When a C atom (bonded to 3 H and C; C-C 1.53 Å; one of 2 alike) of intact adsorbed AlEt3 on bare Si(100), with buckled dimers (p(2×2)) (coverage 0.85 per nm²) is calculated with PBEsol ΔSCF on r2SCAN+rVV10 geometries (remark: its lab check passed, but had no case like this; at best metastable, as a reacted form is lower), the core-level C 1s binding energy (from the vacuum level of the adsorbate-free surface, calibrated to one measured line) is 288.92 eV.